With PBEsol, we obtain for O on an interstitial site at the 1/2⟨111⟩ dislocation of screw character in Nb (space group Im-3m) (b = 1/2⟨111⟩, ξ ∥ ⟨111⟩, defect repeated periodically every 8.5 Å along the line) a nearest-neighbor distance of O in the bulk of 2.03 Å and a Löwdin charge of O in the bulk of -0.52 e.